According to r²SCAN, P solute atom at the [1-10]-axis Σ11 symmetric tilt CSL boundary on the (113) plane of fcc Ir (replacing Ir at the most open boundary site, coverage of one solute atom per 0.86 nm²) (remark: this method missed its lab check) has a segregation energy from a substitutional site in bulk Ir (negative if bound) of -0.30 eV.